Calculated properties

compound & symmetry & system & functional & result \\
\hline
La₅Ir₄Sn₁₀ & P4/mbm & (210) surface, outermost layer Sn (out of LaSn), subsurface LaIrSn (out of LaIr₂Sn₂) and LaSn and, on the other side, outermost layer IrSn (out of LaIr₂Sn₂), subsurface La (out of LaSn) and LaSn₂ & r²SCAN & mean specific surface energy 1.15 J m⁻²; average tensile surface stress (τ11 + τ22)/2 0.6 N/m \\
Cu₂CdGeTeSe₃ & Cm & (110) surface, outermost layer a half layer of Te, subsurface Cu and, on the other side, outermost layer a half layer of Te, subsurface Cd & r2SCAN+rVV10 & mean specific surface energy 0.61 J m⁻²; average tensile surface stress (τ11 + τ22)/2 0.5 N/m \\
Mo₃N₂ & R3̄m & (0001) surface, outermost layer a half layer of N, subsurface Mo & r²SCAN & mean specific surface energy 2.72 J m⁻²; average tensile surface stress (τ11 + τ22)/2 -1.6 N/m \\
Ba3LaPt2O9 & C2/c & (001) surface, ending in O over BaO and, on the other side, ending in La over O & r²SCAN & mean specific surface energy 1.29 J m⁻²; average tensile surface stress (τ11 + τ22)/2 1.1 N/m \\
ThRhGa & P6̄2m & (0001) surface, outermost layer Th₃Rh, subsurface Rh₂Ga₃ and, on the other side, outermost layer Rh₂Ga₃, subsurface Th₃Rh & r²SCAN & mean specific surface energy 1.70 J m⁻²; average tensile surface stress (τ11 + τ22)/2 0.6 N/m \\
CrRhAs & P6̄2m & (0001) surface, outermost layer Cr₃As, subsurface Rh₃As₂ and, on the other side, outermost layer Rh₃As₂, subsurface Cr₃As & r²SCAN & mean specific surface energy 1.51 J m⁻²; average tensile surface stress (τ11 + τ22)/2 1.3 N/m \\
Ba₇Al₁₃ & P3̄m1 & (101̄1) surface, outermost layer Al, subsurface Al and Ba and, on the other side, outermost layer Al, subsurface Ba & r²SCAN & mean specific surface energy 0.65 J m⁻²; average tensile surface stress (τ11 + τ22)/2 0.1 N/m \\
Ag₃CrF₇ & Cm & (110) surface, outermost layer AgF, subsurface F, Ag and F and, on the other side, outermost layer F, subsurface Ag & r²SCAN & mean specific surface energy 0.43 J m⁻²; average tensile surface stress (τ11 + τ22)/2 0.2 N/m \\
SrZn₁₁ & I4₁/amd & (210) surface, outermost layer Zn, subsurface Zn and 3 Zn and, on the other side, outermost layer Zn, subsurface 3 Zn & r²SCAN & mean specific surface energy 1.04 J m⁻²; average tensile surface stress (τ11 + τ22)/2 0.9 N/m \\
MnIr₅ & P2/m & (101̄) surface, outermost layer Mn, subsurface Ir and, on the other side, outermost layer Ir, subsurface Ir, Ir, Ir and Ir & r²SCAN & mean specific surface energy 2.60 J m⁻²; average tensile surface stress (τ11 + τ22)/2 2.8 N/m \\
YScMg2Ag4 & R-3m & (0001) surface, ending in Y over Ag and, on the other side, ending in Ag over Mg & r²SCAN & mean specific surface energy 1.14 J m⁻²; average tensile surface stress (τ11 + τ22)/2 1.5 N/m \\
In₄As₃P & Pmm2 & (001) surface, outermost layer a half layer of In, subsurface AsP and, on the other side, outermost layer a half layer of In, subsurface 2 As & r2SCAN+rVV10 & mean specific surface energy 0.92 J m⁻²; average tensile surface stress (τ11 + τ22)/2 0.3 N/m \\
Mg₄PdPt₂Ag & R3̄m & (011̄2) surface, outermost layer PdAg, subsurface 2 Mg and, on the other side, outermost layer 2 Mg, subsurface 2 Pt & r²SCAN & mean specific surface energy 1.30 J m⁻²; average tensile surface stress (τ11 + τ22)/2 1.4 N/m \\
Ta₃W & Immm & (101) surface, outermost layer Ta, subsurface Ta and Ta and, on the other side, outermost layer W, subsurface Ta & r²SCAN & mean specific surface energy 3.19 J m⁻²; average tensile surface stress (τ11 + τ22)/2 2.8 N/m \\
Cu₂NiMn₃O₈ & R3̄m & (011̄2) surface, outermost layer a half layer of Cu, subsurface 2 O and, on the other side, outermost layer a half layer of Cu, subsurface Mn₂O₄ & r²SCAN & mean specific surface energy 1.06 J m⁻²; average tensile surface stress (τ11 + τ22)/2 0.3 N/m \\
LaMn7O12 & Im-3 & (100) surface, ending in half a plane of O over 2 O and 4 Mn and, on the other side, ending in half a plane of O over LaMn3O4 & r²SCAN & mean specific surface energy 1.50 J m⁻²; average tensile surface stress (τ11 + τ22)/2 2.4 N/m \\
Ba2In2O5 & C2/c & (001) surface, ending in half a plane of BaO2 over In & r²SCAN & mean specific surface energy 0.90 J m⁻²; average tensile surface stress (τ11 + τ22)/2 0.0 N/m \\
CaLa₂C & P3̄m1 & (0001) surface, outermost layer Ca, subsurface La and, on the other side, outermost layer La, subsurface C & r²SCAN & mean specific surface energy 0.50 J m⁻²; average tensile surface stress (τ11 + τ22)/2 0.4 N/m \\
MAX-phase Nb₂GaC & - & (0001) surface, outermost layer Nb, subsurface C and, on the other side, outermost layer Ga, subsurface Nb & r²SCAN & mean specific surface energy 2.40 J m⁻²; average tensile surface stress (τ11 + τ22)/2 1.1 N/m \\
Heusler Au₂MnAl & - & (111) surface, outermost layer Al, subsurface Au and, on the other side, outermost layer Au, subsurface Mn & r²SCAN & mean specific surface energy 1.19 J m⁻²; average tensile surface stress (τ11 + τ22)/2 1.4 N/m \\
AgInTeSe & R3m & (101̄1) surface, outermost layer Se, subsurface In and, on the other side, outermost layer Ag, subsurface Te & r2SCAN+rVV10 & mean specific surface energy 0.38 J m⁻²; average tensile surface stress (τ11 + τ22)/2 1.2 N/m \\
L12 Fe3Pt & Pm-3m & (110) surface, ending in FePt over 2 Fe and, on the other side, ending in 2 Fe over FePt & r²SCAN & mean specific surface energy 2.15 J m⁻²; average tensile surface stress (τ11 + τ22)/2 0.9 N/m \\
AgCuHgGeTe₄ & I4̄ & (001) surface, outermost layer a half layer of Te, subsurface AgCu and, on the other side, outermost layer a half layer of Te, subsurface HgGe & r2SCAN+rVV10 & mean specific surface energy 0.55 J m⁻²; average tensile surface stress (τ11 + τ22)/2 0.2 N/m \\
LaFeSi₂ & Cmcm & (010) surface, outermost layer a half layer of La, subsurface Si & r²SCAN & mean specific surface energy 1.36 J m⁻²; average tensile surface stress (τ11 + τ22)/2 1.2 N/m \\
Ta₆Mo₅Mn & Immm & (101) surface, outermost layer MoMn, subsurface 2 Ta and, on the other side, outermost layer 2 Ta, subsurface 2 Mo, 2 Ta and 2 Mo & r²SCAN & mean specific surface energy 3.05 J m⁻²; average tensile surface stress (τ11 + τ22)/2 2.7 N/m \\
Ti₃CrC₂As₂ & P3m1 & (0001) surface, outermost layer a half layer of As, subsurface Ti and, on the other side, outermost layer a half layer of As, subsurface Cr & r²SCAN & mean specific surface energy 1.71 J m⁻²; average tensile surface stress (τ11 + τ22)/2 3.6 N/m \\
SrCa₂YS₄ & P2/m & (101̄) surface, outermost layer SrCaS₂, subsurface CaYS₂ and, on the other side, outermost layer CaYS₂, subsurface SrCaS₂ & r²SCAN & mean specific surface energy 0.56 J m⁻²; average tensile surface stress (τ11 + τ22)/2 1.1 N/m \\
MgGeSb₂ & I4̄2d & (101) surface, outermost layer a half layer of Sb, subsurface Mg & r2SCAN+rVV10 & mean specific surface energy 0.63 J m⁻²; unoccupied surface-state position below the conduction band edge 0.50 eV; average tensile surface stress (τ11 + τ22)/2 1.8 N/m \\
CaY₂ZrO₆ & R3 & (112̄0) surface, outermost layer O, subsurface 2 O and, on the other side, outermost layer O, subsurface O and O & r²SCAN & mean specific surface energy 1.34 J m⁻²; filled surface-state position with respect to the VB maximum 0.54 eV; unoccupied surface-state position below the conduction band edge 0.53 eV; average tensile surface stress (τ11 + τ22)/2 1.3 N/m \\
TiV₇O₁₂ & P1 & (010) surface, outermost layer 1.5 O (out of 2 O), subsurface 2 O, 2 V and Ti and, on the other side, outermost layer 0.5 O (out of 2 O), subsurface 2 O, 2 V and 2 V & r²SCAN & mean specific surface energy 1.65 J m⁻²; average tensile surface stress (τ11 + τ22)/2 1.3 N/m \\
HgCdTe2 & R3m & (01-18) surface, ending in CdTe (out of HgCdTe2) over HgCdTe2 and, on the other side, ending in HgTe (out of HgCdTe2) over HgCdTe2 & r2SCAN+rVV10 & mean specific surface energy 0.36 J m⁻²; average tensile surface stress (τ11 + τ22)/2 0.3 N/m \\
ScMgPd₂Ga₂ & P3̄m1 & (101̄0) surface, outermost layer ScMg, subsurface PdGa and, on the other side, outermost layer PdGa, subsurface PdGa & r²SCAN & mean specific surface energy 1.50 J m⁻²; average tensile surface stress (τ11 + τ22)/2 0.6 N/m \\